First-principles data

Within DFT-HSE06, Ta_Al in alpha-Al₂O₃ (No. 167) (charge +1, spin 1/2, about C1 symmetry, nucleus: Al with 6 O at 1.84 to 1.98 Å, 3.29 Å from the atom with the most spin) (remark: the isotropic part lacks core polarization) is found to have a smallest-magnitude principal component of A(²⁷Al) of 20.7 MHz, a ²⁷Al principal hyperfine constant A_ii (middle in magnitude) of 21.3 MHz and a largest-magnitude principal value of the ²⁷Al hyperfine tensor of 25.0 MHz.